Simulation summary

the gas-phase ligand exchange Al(CH3)2Cl + SiH3N(CH3)2 → Al(N(CH3)2)(CH3)Cl + SiH3CH3 by transition-state theory with Eckart tunneling on CCSD(T)//ωB97X-D3(BJ) (remark: not checked against measurements; overstated, as the saddle lies below the reactants) → common logarithm of the high-pressure limiting rate coefficient in cm³ molecule⁻¹ s⁻¹ at 100 °C -18.6, common logarithm of the high-pressure limiting rate coefficient in cm³ molecule⁻¹ s⁻¹ at 200 °C -18.2, common logarithm of the high-pressure limiting rate coefficient in cm³ molecule⁻¹ s⁻¹ at 300 °C -17.8, common logarithm of the high-pressure limiting rate coefficient in cm³ molecule⁻¹ s⁻¹ at 400 °C -17.6
gas-phase reaction CH3CH2OH + cyclo[CH2SiH2CH2SiH2] → CH3CH2OSiH2CH2SiH2CH3, second reactant: a molecular model of a carbosilane ring of two Si; surface modeled: a low-k organosilicate by transition-state theory with Eckart tunneling on r²SCAN-D4//ωB97X-D3(BJ) (remark: not checked against measurements) → common logarithm of the high-pressure limiting rate coefficient in cm³ molecule⁻¹ s⁻¹ at 100 °C -28.3, common logarithm of the high-pressure limiting rate coefficient in cm³ molecule⁻¹ s⁻¹ at 200 °C -25.4, common logarithm of the high-pressure limiting rate coefficient in cm³ molecule⁻¹ s⁻¹ at 300 °C -23.5, common logarithm of the high-pressure limiting rate coefficient in cm³ molecule⁻¹ s⁻¹ at 400 °C -22.1
abstraction CoCl2(g) + SiH3(g) → CoCl(g) + SiH3Cl(g) by transition-state theory with Eckart tunneling on CCSD(T)//ωB97X-D3(BJ) (remark: not checked against measurements; in ωB97M-V at 300 °C it's limited by collisions, so only an upper bound; part of the path wasn't followed, so the barrier may be higher; overstated, as the saddle lies below the reactants; its basis overbinds saddles with such heavy atoms, so the barrier is probably too low) → common logarithm of the high-pressure limiting rate coefficient in cm³ molecule⁻¹ s⁻¹ at 100 °C -9.4, common logarithm of the high-pressure limiting rate coefficient in cm³ molecule⁻¹ s⁻¹ at 200 °C -9.3, common logarithm of the high-pressure limiting rate coefficient in cm³ molecule⁻¹ s⁻¹ at 300 °C -9.3, common logarithm of the high-pressure limiting rate coefficient in cm³ molecule⁻¹ s⁻¹ at 400 °C -9.2
gas-phase reaction HfI4 + Si(NH2)(OSiH3)3 → Hf(NH2)I3 + SiI(OSiH3)3, second reactant: a molecular model of an amino group on oxide; surface modeled: silicon oxynitride by transition-state theory with Eckart tunneling on PBE0-D3(BJ)//ωB97X-D3(BJ) (remark: not checked against measurements; the pair has a much lower bound form, so the molecule may stay on the site instead; another of the model's groups binds in the highest saddle, which may lie too low) → common logarithm of the high-pressure limiting rate coefficient in cm³ molecule⁻¹ s⁻¹ at 100 °C -20.8, common logarithm of the high-pressure limiting rate coefficient in cm³ molecule⁻¹ s⁻¹ at 200 °C -20.2, common logarithm of the high-pressure limiting rate coefficient in cm³ molecule⁻¹ s⁻¹ at 300 °C -19.7, common logarithm of the high-pressure limiting rate coefficient in cm³ molecule⁻¹ s⁻¹ at 400 °C -19.4
gas-phase reaction Ru(C2H5)Cp(CO)2 + cyclo[OSiH2OSiH2OSiH2OSiH2] → Ru(OSiH2OSiH2OSiH2OSiH2CH2CH3)Cp(CO)2, second reactant: a molecular model of a siloxane ring of four Si; surface modeled: silica by transition-state theory with Eckart tunneling on PW6B95-D3(BJ)//ωB97X-D3(BJ) (remark: not checked against measurements; part of the path wasn't followed, so the barrier may be higher) → common logarithm of the high-pressure limiting rate coefficient in cm³ molecule⁻¹ s⁻¹ at 100 °C -48.6, common logarithm of the high-pressure limiting rate coefficient in cm³ molecule⁻¹ s⁻¹ at 200 °C -41.9, common logarithm of the high-pressure limiting rate coefficient in cm³ molecule⁻¹ s⁻¹ at 300 °C -37.4, common logarithm of the high-pressure limiting rate coefficient in cm³ molecule⁻¹ s⁻¹ at 400 °C -34.3
the gas-phase protolysis CoCp2 + HCl → CoCpCl + CpH by transition-state theory with Eckart tunneling on PW6B95-D3(BJ)//ωB97X-D3(BJ) (remark: the same calculation in ωB97M-V missed its lab check on rates; a lower saddle may exist; needs a change of spin, so may be far slower; a path in another spin may be far faster) → log10 of the high-pressure-limit rate constant (cm³ molecule⁻¹ s⁻¹) at 100 °C for the doublet pathway -27.8, log10 of the high-pressure-limit rate constant (cm³ molecule⁻¹ s⁻¹) at 200 °C for the doublet pathway -24.7, log10 of the high-pressure-limit rate constant (cm³ molecule⁻¹ s⁻¹) at 300 °C for the doublet pathway -22.7, log10 of the high-pressure-limit rate constant (cm³ molecule⁻¹ s⁻¹) at 400 °C for the doublet pathway -21.2
gas-phase ligand exchange Pt(MeCp)(CH3)3 + AlCl3 → Pt(MeCp)(CH3)2Cl + Al(CH3)Cl2 by transition-state theory with Eckart tunneling on ωB97M-V//ωB97X-D3(BJ) (remark: not checked against measurements) → common logarithm of the high-pressure limiting rate coefficient in cm³ molecule⁻¹ s⁻¹ at 100 °C -23.6, common logarithm of the high-pressure limiting rate coefficient in cm³ molecule⁻¹ s⁻¹ at 200 °C -22.0, common logarithm of the high-pressure limiting rate coefficient in cm³ molecule⁻¹ s⁻¹ at 300 °C -20.9, common logarithm of the high-pressure limiting rate coefficient in cm³ molecule⁻¹ s⁻¹ at 400 °C -20.1
abstraction AlH(CH3)2(g) + CH3(g) → Al(CH3)2(g) + CH4(g) by transition-state theory with Eckart tunneling on PBE0-D3(BJ)//ωB97X-D3(BJ) → common logarithm of the high-pressure limiting rate coefficient in cm³ molecule⁻¹ s⁻¹ at 100 °C -12.4, common logarithm of the high-pressure limiting rate coefficient in cm³ molecule⁻¹ s⁻¹ at 200 °C -12.5, common logarithm of the high-pressure limiting rate coefficient in cm³ molecule⁻¹ s⁻¹ at 300 °C -12.6, common logarithm of the high-pressure limiting rate coefficient in cm³ molecule⁻¹ s⁻¹ at 400 °C -12.6
the gas-phase oxidative addition IrCl(CO)3 + H2 → IrH2Cl(CO)3 by transition-state theory with Eckart tunneling on PW6B95-D3(BJ)//ωB97X-D3(BJ) (remark: the same calculation in ωB97M-V missed its lab check on rates; may be far slower at low pressure) → common logarithm of the high-pressure limiting rate coefficient in cm³ molecule⁻¹ s⁻¹ at 100 °C -20.8, common logarithm of the high-pressure limiting rate coefficient in cm³ molecule⁻¹ s⁻¹ at 200 °C -18.9, common logarithm of the high-pressure limiting rate coefficient in cm³ molecule⁻¹ s⁻¹ at 300 °C -17.7, common logarithm of the high-pressure limiting rate coefficient in cm³ molecule⁻¹ s⁻¹ at 400 °C -16.8
the gas-phase silylation SiCl(CH3)3 + Si2H6 → CH3SiCl(CH3)SiH3 + SiH3CH3 by transition-state theory with Eckart tunneling on r²SCAN-D4//ωB97X-D3(BJ) (remark: not checked against measurements) → common logarithm of the high-pressure limiting rate coefficient in cm³ molecule⁻¹ s⁻¹ at 100 °C -61.0, common logarithm of the high-pressure limiting rate coefficient in cm³ molecule⁻¹ s⁻¹ at 200 °C -51.4, common logarithm of the high-pressure limiting rate coefficient in cm³ molecule⁻¹ s⁻¹ at 300 °C -45.1, common logarithm of the high-pressure limiting rate coefficient in cm³ molecule⁻¹ s⁻¹ at 400 °C -40.6
gas-phase oxidative addition Rh(C2H4)(acac) + SiH2Cl2 → Rh(SiH2Cl)(C2H4)(acac)Cl, acac: acetylacetonate by transition-state theory with Eckart tunneling on PBE0-D3(BJ)//ωB97X-D3(BJ) (remark: the same calculation in ωB97M-V missed its lab check on rates; in ωB97M-V at 300 °C it's limited by collisions, so only an upper bound; overstated, as the saddle lies below the reactants; may be far slower at low pressure) → common logarithm of the high-pressure limiting rate coefficient in cm³ molecule⁻¹ s⁻¹ at 100 °C -9.6, common logarithm of the high-pressure limiting rate coefficient in cm³ molecule⁻¹ s⁻¹ at 200 °C -9.5, common logarithm of the high-pressure limiting rate coefficient in cm³ molecule⁻¹ s⁻¹ at 300 °C -9.5, common logarithm of the high-pressure limiting rate coefficient in cm³ molecule⁻¹ s⁻¹ at 400 °C -9.6
protonolysis reaction Al(CH3)2Cl(g) + N2H4(g) → Al(NH2NH)(CH3)Cl(g) + CH4(g) by transition-state theory with Eckart tunneling on ωB97M-V//ωB97X-D3(BJ) (remark: this method missed its lab check on rates) → common logarithm of the high-pressure limiting rate coefficient in cm³ molecule⁻¹ s⁻¹ at 100 °C -17.0, common logarithm of the high-pressure limiting rate coefficient in cm³ molecule⁻¹ s⁻¹ at 200 °C -16.5, common logarithm of the high-pressure limiting rate coefficient in cm³ molecule⁻¹ s⁻¹ at 300 °C -16.1, common logarithm of the high-pressure limiting rate coefficient in cm³ molecule⁻¹ s⁻¹ at 400 °C -15.8
the gas-phase protolysis RhCl(CO)2 + H2O2 → Rh(OOH)(CO)2 + HCl by transition-state theory with Eckart tunneling on r²SCAN-D4//ωB97X-D3(BJ) (remark: the same calculation in ωB97M-V missed its lab check on rates) → common logarithm of the high-pressure limiting rate coefficient in cm³ molecule⁻¹ s⁻¹ at 100 °C -14.2, common logarithm of the high-pressure limiting rate coefficient in cm³ molecule⁻¹ s⁻¹ at 200 °C -14.3, common logarithm of the high-pressure limiting rate coefficient in cm³ molecule⁻¹ s⁻¹ at 300 °C -14.3, common logarithm of the high-pressure limiting rate coefficient in cm³ molecule⁻¹ s⁻¹ at 400 °C -14.3
gas-phase reaction HfCpCl3 + Si(OH)(OSiH3)3 → HfCp(OH)Cl2 + SiCl(OSiH3)3, second reactant: a molecular model of a lone silanol; surface modeled: silica by transition-state theory with Eckart tunneling on PW6B95-D3(BJ)//ωB97X-D3(BJ) (remark: not checked against measurements; another of the model's groups binds in the highest saddle, which may lie too low) → common logarithm of the high-pressure limiting rate coefficient in cm³ molecule⁻¹ s⁻¹ at 100 °C -22.1, common logarithm of the high-pressure limiting rate coefficient in cm³ molecule⁻¹ s⁻¹ at 200 °C -21.5, common logarithm of the high-pressure limiting rate coefficient in cm³ molecule⁻¹ s⁻¹ at 300 °C -21.0, common logarithm of the high-pressure limiting rate coefficient in cm³ molecule⁻¹ s⁻¹ at 400 °C -20.6
gas-phase ligand exchange Rh(C2H4)2(acac) + Al(CH3)3 → Rh(C2H4)2(CH3) + Al(acac)(CH3)2, acac: acetylacetonate by transition-state theory with Eckart tunneling on PW6B95-D3(BJ)//ωB97X-D3(BJ) (remark: not checked against measurements; one step's saddle wasn't found in DFT; a far lower saddle may exist; overstated, as the saddle lies below the reactants) → common logarithm of the high-pressure limiting rate coefficient in cm³ molecule⁻¹ s⁻¹ at 100 °C -9.5, common logarithm of the high-pressure limiting rate coefficient in cm³ molecule⁻¹ s⁻¹ at 200 °C -9.5, common logarithm of the high-pressure limiting rate coefficient in cm³ molecule⁻¹ s⁻¹ at 300 °C -9.6, common logarithm of the high-pressure limiting rate coefficient in cm³ molecule⁻¹ s⁻¹ at 400 °C -10.1
abstraction reaction InF3 + H → InF2 + HF in the gas phase by transition-state theory with Eckart tunneling on ωB97M-V//ωB97X-D3(BJ) (remark: overstated, as the saddle lies below the reactants) → common logarithm of the high-pressure limiting rate coefficient in cm³ molecule⁻¹ s⁻¹ at 100 °C -10.7, common logarithm of the high-pressure limiting rate coefficient in cm³ molecule⁻¹ s⁻¹ at 200 °C -10.6, common logarithm of the high-pressure limiting rate coefficient in cm³ molecule⁻¹ s⁻¹ at 300 °C -10.5, common logarithm of the high-pressure limiting rate coefficient in cm³ molecule⁻¹ s⁻¹ at 400 °C -10.4
bimolecular oxidative-addition reaction between Ru(CO)4(g) and Si2H6(g) producing Ru(SiH3)2(CO)4(g) by transition-state theory with Eckart tunneling on PW6B95-D3(BJ)//ωB97X-D3(BJ) (remark: the same calculation in ωB97M-V missed its lab check on rates; overstated, as the saddle lies below the reactants; may be far slower at low pressure) → common logarithm of the high-pressure limiting rate coefficient in cm³ molecule⁻¹ s⁻¹ at 100 °C -13.2, common logarithm of the high-pressure limiting rate coefficient in cm³ molecule⁻¹ s⁻¹ at 200 °C -13.6, common logarithm of the high-pressure limiting rate coefficient in cm³ molecule⁻¹ s⁻¹ at 300 °C -13.8, common logarithm of the high-pressure limiting rate coefficient in cm³ molecule⁻¹ s⁻¹ at 400 °C -14.0
gas-phase silylation reaction BCl3 + Si2Cl6 → BCl2SiCl3 + SiCl4 by transition-state theory with Eckart tunneling on PW6B95-D3(BJ)//ωB97X-D3(BJ) (remark: not checked against measurements) → common logarithm of the high-pressure limiting rate coefficient in cm³ molecule⁻¹ s⁻¹ at 100 °C -46.8, common logarithm of the high-pressure limiting rate coefficient in cm³ molecule⁻¹ s⁻¹ at 200 °C -40.2, common logarithm of the high-pressure limiting rate coefficient in cm³ molecule⁻¹ s⁻¹ at 300 °C -35.8, common logarithm of the high-pressure limiting rate coefficient in cm³ molecule⁻¹ s⁻¹ at 400 °C -32.6
gas-phase ligand exchange between HfF4 and SiH2Cl2 to form HfClF3 and SiH2ClF by transition-state theory with Eckart tunneling on CCSD(T)//ωB97X-D3(BJ) (remark: not checked against measurements; its basis overbinds saddles with such heavy atoms, so the barrier is probably too low) → common logarithm of the high-pressure limiting rate coefficient in cm³ molecule⁻¹ s⁻¹ at 100 °C -18.6, common logarithm of the high-pressure limiting rate coefficient in cm³ molecule⁻¹ s⁻¹ at 200 °C -17.7, common logarithm of the high-pressure limiting rate coefficient in cm³ molecule⁻¹ s⁻¹ at 300 °C -17.1, common logarithm of the high-pressure limiting rate coefficient in cm³ molecule⁻¹ s⁻¹ at 400 °C -16.6
the gas-phase oxidative addition Ni(CO)3 + Si2H6 → Ni(SiH3)2(CO)3 by transition-state theory with Eckart tunneling on ωB97M-V//ωB97X-D3(BJ) (remark: this method missed its lab check on rates; may be far slower at low pressure) → common logarithm of the high-pressure limiting rate coefficient in cm³ molecule⁻¹ s⁻¹ at 100 °C -16.1, common logarithm of the high-pressure limiting rate coefficient in cm³ molecule⁻¹ s⁻¹ at 200 °C -15.6, common logarithm of the high-pressure limiting rate coefficient in cm³ molecule⁻¹ s⁻¹ at 300 °C -15.3, common logarithm of the high-pressure limiting rate coefficient in cm³ molecule⁻¹ s⁻¹ at 400 °C -15.0
gas-phase protolysis Rh(C2H4)2(acac) + HCl → Rh(C2H4)2Cl + Hacac, Hacac: acetylacetone (enol), acac: acetylacetonate by transition-state theory with Eckart tunneling on ωB97M-V//ωB97X-D3(BJ) (remark: this method missed its lab check on rates) → common logarithm of the high-pressure limiting rate coefficient in cm³ molecule⁻¹ s⁻¹ at 100 °C -16.8, common logarithm of the high-pressure limiting rate coefficient in cm³ molecule⁻¹ s⁻¹ at 200 °C -16.0, common logarithm of the high-pressure limiting rate coefficient in cm³ molecule⁻¹ s⁻¹ at 300 °C -15.4, common logarithm of the high-pressure limiting rate coefficient in cm³ molecule⁻¹ s⁻¹ at 400 °C -15.0
gas-phase abstraction Co(acac)2 + H → Co(CH3C(O)CHC(CH2)O)(acac) + H2, acac: acetylacetonate by transition-state theory with Eckart tunneling on PBE0-D3(BJ)//ωB97X-D3(BJ) (remark: not checked against measurements) → common logarithm of the high-pressure limiting rate coefficient in cm³ molecule⁻¹ s⁻¹ at 100 °C -12.4, common logarithm of the high-pressure limiting rate coefficient in cm³ molecule⁻¹ s⁻¹ at 200 °C -12.0, common logarithm of the high-pressure limiting rate coefficient in cm³ molecule⁻¹ s⁻¹ at 300 °C -11.7, common logarithm of the high-pressure limiting rate coefficient in cm³ molecule⁻¹ s⁻¹ at 400 °C -11.4
gas-phase reaction MoOF4 + SiH(OSiH3)3 → MoH(O)F3 + SiF(OSiH3)3, second reactant: a molecular model of a hydride; surface modeled: silica by transition-state theory with Eckart tunneling on r²SCAN-D4//ωB97X-D3(BJ) (ωB97X-V for some structures) (remark: not checked against measurements; part of the path wasn't followed, so the barrier may be higher) → common logarithm of the high-pressure limiting rate coefficient in cm³ molecule⁻¹ s⁻¹ at 100 °C -23.9, common logarithm of the high-pressure limiting rate coefficient in cm³ molecule⁻¹ s⁻¹ at 200 °C -22.1, common logarithm of the high-pressure limiting rate coefficient in cm³ molecule⁻¹ s⁻¹ at 300 °C -20.9, common logarithm of the high-pressure limiting rate coefficient in cm³ molecule⁻¹ s⁻¹ at 400 °C -20.1
formation of MoO(SiH2ClO)Br2Cl from MoO2Br2 and SiH2Cl2 via gas-phase addition by transition-state theory with Eckart tunneling on CCSD(T)//ωB97X-D3(BJ) (remark: not checked against measurements; may be far slower at low pressure; its basis overbinds saddles with such heavy atoms, so the barrier is probably too low) → common logarithm of the high-pressure limiting rate coefficient in cm³ molecule⁻¹ s⁻¹ at 100 °C -27.4, common logarithm of the high-pressure limiting rate coefficient in cm³ molecule⁻¹ s⁻¹ at 200 °C -24.8, common logarithm of the high-pressure limiting rate coefficient in cm³ molecule⁻¹ s⁻¹ at 300 °C -23.2, common logarithm of the high-pressure limiting rate coefficient in cm³ molecule⁻¹ s⁻¹ at 400 °C -22.0
gas-phase reaction of Ir(acac)(CO)2 with BH3 to give IrH(CO)2 and BH2OC(CH3)(CHC(CH3)(O)) by ligand exchange, acac: acetylacetonate by transition-state theory with Eckart tunneling on PBE0-D3(BJ)//ωB97X-D3(BJ) (remark: not checked against measurements; overstated, as the saddle lies below the reactants) → common logarithm of the high-pressure limiting rate coefficient in cm³ molecule⁻¹ s⁻¹ at 100 °C -10.3, common logarithm of the high-pressure limiting rate coefficient in cm³ molecule⁻¹ s⁻¹ at 200 °C -10.9, common logarithm of the high-pressure limiting rate coefficient in cm³ molecule⁻¹ s⁻¹ at 300 °C -11.3, common logarithm of the high-pressure limiting rate coefficient in cm³ molecule⁻¹ s⁻¹ at 400 °C -11.5
gas-phase ligand exchange between MoBr4 and Si2H6 to form MoHBr3 and SiH3SiH2Br by transition-state theory with Eckart tunneling on ωB97M-V//ωB97X-D3(BJ) (remark: not checked against measurements) → common logarithm of the high-pressure limiting rate coefficient in cm³ molecule⁻¹ s⁻¹ at 100 °C -27.2, common logarithm of the high-pressure limiting rate coefficient in cm³ molecule⁻¹ s⁻¹ at 200 °C -24.4, common logarithm of the high-pressure limiting rate coefficient in cm³ molecule⁻¹ s⁻¹ at 300 °C -22.5, common logarithm of the high-pressure limiting rate coefficient in cm³ molecule⁻¹ s⁻¹ at 400 °C -21.2
gas-phase protolysis Ru(CH3)Cp(CO)2 + N2H4 → Ru(NH2NH)Cp(CO)2 + CH4 by transition-state theory with Eckart tunneling on ωB97M-V//ωB97X-D3(BJ) (remark: this method missed its lab check on rates) → common logarithm of the high-pressure limiting rate coefficient in cm³ molecule⁻¹ s⁻¹ at 100 °C -39.7, common logarithm of the high-pressure limiting rate coefficient in cm³ molecule⁻¹ s⁻¹ at 200 °C -34.6, common logarithm of the high-pressure limiting rate coefficient in cm³ molecule⁻¹ s⁻¹ at 300 °C -31.2, common logarithm of the high-pressure limiting rate coefficient in cm³ molecule⁻¹ s⁻¹ at 400 °C -28.7
abstraction reaction AlH(CH3)2 + H → Al(CH3)2 + H2 in the gas phase by transition-state theory with Eckart tunneling on PBE0-D3(BJ)//ωB97X-D3(BJ) (remark: in ωB97M-V at 300 °C it's limited by collisions, so only an upper bound; overstated, as the saddle lies below the reactants) → common logarithm of the high-pressure limiting rate coefficient in cm³ molecule⁻¹ s⁻¹ at 100 °C -8.7, common logarithm of the high-pressure limiting rate coefficient in cm³ molecule⁻¹ s⁻¹ at 200 °C -8.6, common logarithm of the high-pressure limiting rate coefficient in cm³ molecule⁻¹ s⁻¹ at 300 °C -8.6, common logarithm of the high-pressure limiting rate coefficient in cm³ molecule⁻¹ s⁻¹ at 400 °C -8.6
the gas-phase oxygen transfer MoOF4 + CO → MoF4 + CO2 by transition-state theory with Eckart tunneling on PBE0-D3(BJ)//ωB97X-D3(BJ) (remark: the same calculation in ωB97M-V missed its lab check on rates; spin-contaminated; part of the path wasn't followed, so the barrier may be higher; needs a change of spin, so may be far slower) → log10 k_HPL (singlet pathway, T = 100 °C, k in cm³/molecule/s) -36.2, log10 k_HPL (singlet pathway, T = 200 °C, k in cm³/molecule/s) -31.2, log10 k_HPL (singlet pathway, T = 300 °C, k in cm³/molecule/s) -27.9, log10 k_HPL (singlet pathway, T = 400 °C, k in cm³/molecule/s) -25.6
the gas-phase ligand exchange Rh(C2H4)2Cp + Al(CH3)3 → Rh(C2H4)2(CH3) + Al(CH3)2Cp by transition-state theory with Eckart tunneling on PBE0-D3(BJ)//ωB97X-D3(BJ) (remark: not checked against measurements) → common logarithm of the high-pressure limiting rate coefficient in cm³ molecule⁻¹ s⁻¹ at 100 °C -27.9, common logarithm of the high-pressure limiting rate coefficient in cm³ molecule⁻¹ s⁻¹ at 200 °C -25.5, common logarithm of the high-pressure limiting rate coefficient in cm³ molecule⁻¹ s⁻¹ at 300 °C -23.8, common logarithm of the high-pressure limiting rate coefficient in cm³ molecule⁻¹ s⁻¹ at 400 °C -22.7
gas-phase reaction Hf(CH3O)3Cp + Si(OH)2(OSiH3)2 → Hf(OSi(OH)(OSiH3)2)(CH3O)2Cp + CH3OH, second reactant: a molecular model of a geminal silanol; surface modeled: silica by transition-state theory with Eckart tunneling on PW6B95-D3(BJ)//ωB97X-D3(BJ) (remark: not checked against measurements; overstated, as the saddle lies below the reactants) → common logarithm of the high-pressure limiting rate coefficient in cm³ molecule⁻¹ s⁻¹ at 100 °C -12.5, common logarithm of the high-pressure limiting rate coefficient in cm³ molecule⁻¹ s⁻¹ at 200 °C -13.8, common logarithm of the high-pressure limiting rate coefficient in cm³ molecule⁻¹ s⁻¹ at 300 °C -14.6, common logarithm of the high-pressure limiting rate coefficient in cm³ molecule⁻¹ s⁻¹ at 400 °C -15.1
gas-phase ligand exchange between GeH4 and SiH3N(CH3)2 to form GeH3N(CH3)2 and SiH4 by transition-state theory with Eckart tunneling on PBE0-D3(BJ)//ωB97X-D3(BJ) (remark: not checked against measurements) → common logarithm of the high-pressure limiting rate coefficient in cm³ molecule⁻¹ s⁻¹ at 100 °C -32.6, common logarithm of the high-pressure limiting rate coefficient in cm³ molecule⁻¹ s⁻¹ at 200 °C -28.6, common logarithm of the high-pressure limiting rate coefficient in cm³ molecule⁻¹ s⁻¹ at 300 °C -26.0, common logarithm of the high-pressure limiting rate coefficient in cm³ molecule⁻¹ s⁻¹ at 400 °C -24.1